Simulation summary

transition-state theory on ωB97M-V//r2SCAN+rVV10 predicts that the reaction [C2H3O2]* + Hf(OiPr)4 → OiPr* + [C2H3O2]Hf(OiPr)3 (Hf(OiPr)4 = tetraisopropoxohafnium) at a full inhibitor layer of acetic acid (bound by AcOH + OH* → C2H3O2* + H2O; 3.4 per nm²), less one molecule per cell, on a-SiO2 (4.1 OH/nm²) (1.45 nm² cell, gas at 10 Pa) (remark: not checked against measurements; an unconfirmed saddle; one patch of a glass that a learned potential made; the slab has a lower form; with estimated vibrations) has a log10 of the rate constant of the reaction from the adsorbed state in s⁻¹ (250 °C) of 3.5.
r²SCAN gives an O_{i} center in MgO in Fm-3m (charge -2, atom: O with 4 Mg at 1.83 Å and 4 O at 2.31 Å, part of the defect) a Bader charge of O (ground state) of -1.54 e and a change in the Bader charge of O (from the perfect crystal) of 0.13 e.
r2SCAN-D4//ωB97X-D3(BJ) gives dissociative electron ionisation of an isolated SiFI molecule giving neutral SiI, F⁺ and 2 outgoing electrons (remark: not checked against measurements) a thermochemical threshold energy at 0 K of 23.57 eV.
ωB97M-V/SMD//B3LYP-D4 predicts that the aqueous cleavage of the Ti-N bond of Ti(NH2)3-NHTi(NH2)3 (a cluster model of a nitrogen-rich nitride of Ti) by H2O2 (keeping its O-O bond) (3 further explicit waters, etchant at 1 mol/L, a path on which the metal first binds the new group) (remark: this method missed its lab check; includes the metal's uptake of water; the metal may hold too few waters; forms with a further bridge, which can be much lower, were left out) has an electronic energy of the product complex relative to the separated reactants of -574.5 kJ/mol.